Calculated properties

Within ωB97X-D3(BJ), the homogeneous gas-phase protolytic reaction between AlH2(C2H5) and H2 producing AlH3 and C2H6 is found to have an activation entropy at 298 K and 1 bar (from separated reactants, singlet path) of -121.1 J/(mol K) and a zero-point contribution to the activation enthalpy (from separated reactants, singlet path) of 14.7 kJ/mol.
Within ωB97M-V//r2SCAN+rVV10, the ligand transfer F* + SnCl4 → Cl* + SnFCl3, which hands Cl to a top Zr atom (originally bonded to 5 F and 3 O) on fluorine-terminated m-ZrO2(-111) with a F surface density of 18.0 nm⁻² (surface unit cell of 1.33 nm²) (remark: not checked against measurements; the starting site has a lower form; the surface is metastable, as it has a lower form) is found to have an adsorption energy before reaction (negative if bound) of -0.59 eV and a reaction energy (from the separated reactants to the adsorbed products, before desorption) of -0.05 eV.